Re2OsGeAs6 (I4/mmm) by HSE06 → calculated bandgap 0.00 eV
tetragonal CuAlSi$_2$P$_4$ (I$\bar{4}$, #82) by r2SCAN → B$_0$ 103 GPa